Within harmonic transition-state theory on r2SCAN+rVV10//rev-vdW-DF2, Mo(HBr)(NH2)Br* dissociation to Mo(NH2)Br* + HBr* on β-Mo2N(001) (Mo/N termination) (remark: the same calculation in rev-vdW-DF2 missed its lab check on barriers) is found to have a log10 of the forward rate constant in s⁻¹ at 200 °C of 11.1, a log10 of the forward rate constant in s⁻¹ at 300 °C of 11.4 and a log10 of the forward rate constant in s⁻¹ at 400 °C of 11.6.
The reaction Si-O + NH3 → Si-NH2 + H-O of one molecule with one Si-O bond in reduced-density amorphous SiO2 (attack at Si 4-fold coordinated by O, leaving O 2-fold coordinated by Si with a 160° bond angle, one 1.63 Å bond chosen for low TS and product energies) was studied in r2SCAN+rVV10 (remark: not checked against measurements; the glass is a bond-switching model), where its pre-reactive complex energy relative to the separated reactants (free molecule and empty glass) equals -0.86 eV.
Si on Hf's site next to a vacancy of O in HfSiO4 (space group I41/amd) (charge +1, spin 1/2, about Cs symmetry, nucleus: Si with 3 O at 1.62 to 1.63 Å, with the most spin) was studied in PBEsol on HSE06 geometries (remark: this charge is never the stable one), where its Voronoi spin population of the atom equals 0.551 electrons.
A Lu–Ta defect pair (Lu_Hf–Ta_Hf) in monoclinic hafnium(IV) oxide (space group P2_1/c) (charge 0, atom: O with 1 Ta at 1.91 Å, 1 Hf at 2.17 Å and 1 Lu at 2.20 Å, 1.9 Å from the defect) was studied in PBEsol ΔSCF on r2SCAN geometries (remark: such values missed their lab check), where its O 1s core-level shift relative to the same site in the perfect crystal equals 0.13 eV and its O 1s BE shift referenced to the mean over O sites in the pristine host equals -0.11 eV.
Within r2SCAN, Cd migration by the vacancy mechanism in RuSi (space group Pm-3m) (on Si's site, paired with a vacancy of Si) (remark: not checked against measurements; may not be converged with the cell's size) is found to have a solute–vacancy binding energy (positive = attractive) of -0.24 eV.
The band of the antisymmetric Si-N stretch of N bonded to Hf and two Si (one mode per cell) at the reacting site before the step N-H* + N-Hf(NH2)3* → (N)2Hf(NH2)2* + NH3 (earlier: HfCl4 binds at N-H and loses Cl as HCl, then NH3 replaces the grafted group's Cl with NH2, releasing HCl (three times)) on β-Si3N4(0001) with surface densities of 6.0 nm⁻² for NH2 and 6.0 nm⁻² for NH (slab model with a cell area of 1.5 nm²) was studied in PBEsol (remark: such values missed their lab check in r2SCAN+rVV10), where its harm. freq. equals 1028 cm^-1.
the reaction HCOOH* → HCO* + OH* on Mo(321) precovered with 7.2 Cl per nm² (1.11 nm² cell) was studied in optB88-vdW//rev-vdW-DF2 (remark: the same calculation in rev-vdW-DF2 missed its lab check on clean surfaces' barriers), where its transition-state energy relative to the separately adsorbed products equals 1.95 eV and its ΔEa,app (covered − clean), with gas-phase reference states equals 0.95 eV.
Within r2SCAN ΔSCF on r2SCAN+rVV10 geometries, an N atom (in a molecule with no bond to the surface; bonded to 2 C) of intact adsorbed 1,2,4-triazole on hydroxylated α-Al2O3(0001) (15.3 bridging OH/nm²) (areal coverage of 0.73 per square nanometer) is found to have a N 1s BE (vs. E_vac of the adsorbate-free surface, one-point calibration to experiment) of 403.64 eV.
a free-standing (011) film of 8 cation layers cut from monoclinic (P21/c) Hf0.5Zr0.5O2 (Hf and Zr in alternate planes, with 3 HF taken up on each face per 38 Å² cell) was studied in LDA on r2SCAN+rVV10 geometries (remark: not checked against measurements), where its surface energy (mean of both faces, relative to the crystal and free HF at 0 K) equals -1.0 J m⁻², its total energy referenced to the bulk monoclinic (P21/c) crystal and isolated HF molecules at T = 0 K equals -307.7 meV per cation and its ΔE_ads per HF vs. the bare slab (exothermic if negative) equals -2.195 eV.
Within rev-vdW-DF2, an ordered monolayer of the amine C18H39N (R-NH2 → RNH2*, R = octadecyl) on bare tetragonal SrTiO3(001), TiO2-ended (grafting density 4.95 molecules/nm², 3 per simulation cell) (remark: this kind of calculation missed its lab check; such changes were mostly too negative) is found to have a work function shift ΔΦ on coating (vacuum-level step, excluding band bending) of -2.68 eV.
Interstitial Cu in Si2CN4 (space group Aea2) was studied in r2SCAN, where its shortest Cu–N separation, defect charge +2 equals 2.04 Å, its shortest Cu–N separation, defect charge +1 equals 2.07 Å, its shortest Cu–C separation, defect charge -1 equals 1.81 Å, its shortest Cu–C separation, defect charge -2 equals 1.90 Å and its shortest Cu–C separation, defect charge -3 equals 1.87 Å.
A Si atom (bonded to 3 Cl and Si, and to O of the surface) of intact adsorbed Si2Cl6 on bare monoclinic ZrO2(-111) (coverage 0.75 per nm²) was studied in r2SCAN ΔSCF on r2SCAN+rVV10 geometries (remark: not checked against measurements; at best metastable, as a reacted form is lower), where its Si 2p3/2 XPS chemical shift referenced to the Si atom bonded to Si and 3 Cl in the free Si2Cl6 molecule equals -1.63 eV, its initial-state Si 2p3/2 binding energy shift with respect to Si bound to 3 Cl and another Si in gaseous Si2Cl6 equals -0.38 eV and its core-hole screening contribution to the Si 2p3/2 binding energy shift with respect to Si bound to 3 Cl and another Si in gaseous Si2Cl6 equals -1.25 eV.
Within LAK on r2SCAN geometries, an O atom (bonded to 2 Ga and 1 Zn; 2.84 Å from the defect) at interstitial H (charge -1; as H on metal; nearest metals Ga at 1.5 Å, Ga at 2.4 Å, Ga at 2.6 Å, Ga at 3.0 Å and Ga at 3.1 Å) in amorphous Ga-Zn-O with Ga:Zn = 5:1 (remark: such values missed their lab check; a learned potential made the glass; usually not the lowest form at this charge) is found to have a ¹⁷O quadrupole coupling constant (C_Q) of 4.46 MHz.
Within r2SCAN, a Ga atom (bonded to 4 O at 1.81 to 1.89 Å) in amorphous In-Ga-Zn-O (In:Ga:Zn = 3:2:1) (quenched sample no. 8, free of defects) (remark: such values missed their lab check; a learned potential made the glass) is found to have a ⁷¹Ga QCC (C_Q) of 14.3 MHz and a quadrupolar asymmetry of 0.89.
Within RPBE//rev-vdW-DF2, the reaction Ni(dmap)2* → Ni(CH3N(CH3)CH2C(CH3)O)(dmap)* + H* on Al/Ni-terminated NiAl(110) precovered with 7.3 CH3 per nm² (1.64 nm² cell, dmap: 1-dimethylamino-2-propoxide) (remark: it binds differently on the clean surface) is found to have a ΔEa,app (covered − clean), with gas-phase reference states of 1.05 eV.
the reaction of the HF2⁻ anion with Si(OSiH3)F2–OSiH3 (model compound for SiO2) that cleaves the Si–O linkage in water (1 M etchant, 6 more waters treated explicitly, associative channel) was studied in ωB97M-V/C-PCM//B3LYP-D4 (remark: this method missed its lab check), where its Gibbs free energy of the reactant complex relative to the separated reactants at 25 °C equals 37.9 kJ/mol, its G_rel of the 1st TS (forming Si–F bond, 25 °C, zero at separated reactants) equals 38.8 kJ/mol, its relative free energy ΔG of the adduct IM1 at 25 °C (separated reactants taken as zero) equals 4.6 kJ/mol, its Gibbs free energy ΔG at 25 °C of the second transition state, in which the Si–F bond forms and hydrogen is transferred, referenced to infinitely separated reactants equals 39.6 kJ/mol, its Gibbs energy ΔG of the 2nd intermediate (addition complex) relative to the infinitely separated reactants at 25 °C equals 13.3 kJ/mol and its Int3 adduct free energy vs. free reactants (25 °C) equals -0.2 kJ/mol.
Be diffusing by the vacancy mechanism in Re (rhenium) (space group P6_3/mmc) (replacing rhenium, with a rhenium-site vacancy as its partner) was studied in RPBE on r2SCAN geometries (remark: not checked against measurements), where its 3D migration barrier equals 1.43 eV, its highest transition-state energy among the impurity hops, referenced to the ground-state impurity–vacancy complex equals 1.14 eV and its solute–vacancy binding energy (positive = attractive) equals 0.13 eV.
layered hexagonal (held flat) Al0.67Sc0.33N with Zn on 4.17% of the cation sites and Si on 4.17% of the cation sites (stress-free, one quasi-random Al28Sc16Si2Zn2N48 cell) was studied in r2SCAN+rVV10, where its effective coordination number of Zn equals 4.2, its d_mean(Zn), bond length equals 2.073 Å, its effective coordination number of N equals 4.5 and its d_mean(N), bond length equals 2.005 Å.
Ga diffusion in bulk fcc Rh was studied in RPBE (remark: the same calculation in r2SCAN missed its lab check), where its diffusion activation energy Q, including any defect formation equals 3.13 eV.
A surface O atom (bonded to 2 Ti, and to Si of the adsorbate; 0.3 Å above the adsorbate-free surface's top heavy atom) beside reacted SiCl4 (split into Cl3Si (on O and Ti) and Cl (on Ti)) on bare, unpassivated (101) surface of the anatase polymorph of TiO2 (areal coverage of 0.86 per square nanometer) was studied in r2SCAN ΔSCF on r2SCAN+rVV10 geometries (remark: its lab check passed, but had no case like this; other products may be lower), where its O 1s BE (vs. E_vac of the adsorbate-free surface, one-point calibration to experiment) equals 536.89 eV, its O 1s CLS relative to the substrate component equals 1.31 eV, its O 1s BE shift from the substrate line (initial-state part only) equals 0.35 eV and its final-state contribution to the O 1s core-level shift relative to the substrate peak equals 0.96 eV.
Within harmonic transition-state theory on rev-vdW-DF2, the reaction IrCp(CO)2* → IrCp(CO)* + CO* on Ir(211) precovered with 5.5 H per nm² (periodic surface cell of 1.82 square nanometres) (remark: this method missed its lab check on clean surfaces' barriers; an adsorbate's ring lies on the surface, and has nearly left its metal; may be too fast, as any rise to the separated fragments isn't counted) is found to have a log10 of the forward rate constant in s⁻¹ at 200 °C of 12.4, a log10 of the forward rate constant in s⁻¹ at 300 °C of 12.5 and a log10 of the forward rate constant in s⁻¹ at 400 °C of 12.6.
Within r2SCAN-D4/SMD//B3LYP-D4, the reaction of Si(OH)2F-OH with the H2F3⁻ ion in water that breaks the Si-O bond (1 M etchant, 3 more waters treated explicitly, associative channel) (remark: this method missed its lab check; the change with temperature is unreliable) is found to have a log10 of the Eyring rate constant per bond (s⁻¹) at 80 °C and 1 M etchant of 7.7.
Within LAK on r2SCAN geometries, an O atom (bonded to 2 Ga and 1 Zn; to 2 Ga and 2 Zn without the defect; 2.22 Å from the defect) at an O vacancy (charge +2; the missing O was bonded to 2 Ga and 1 Zn; nearest metals Ga at 2.2 Å, Zn at 2.5 Å, Ga at 2.9 Å, Ga at 3.0 Å and Ga at 3.2 Å) in amorphous In-Ga-Zn-O (In:Ga:Zn = 1:4:1) (remark: such values missed their lab check; a learned potential made the glass; includes a lasting rearrangement of the glass) is found to have a ¹⁷O quadrupole coupling constant (C_Q) of 5.67 MHz.
Within HSE06, a Ga–H defect pair (Ga_Si–H_i) in 4H-carborundum (lowest-energy structure taken separately for each charge) (remark: not checked against measurements) is found to have a lowest principal elastic dipole moment at charge 0 (positive sign: defect expands the lattice) of 6.6 eV, a middle principal value of the elastic dipole tensor Pij at q = 0 (positive = expands the crystal) of 11.4 eV and a highest principal component of the elastic dipole tensor, P_max (charge state 0, positive for expansion of the host) of 14.3 eV.